TmAgSe2 (P212121): theory against experiment

Density
- calculated, DFT (r2SCAN): 7.48 g/cm³
- calculated, DFT-PBEsol: 7.718 g/cm³
- measured: 7.35 g/cm³ (orthorhombic, AgErSe2 type, X-ray density)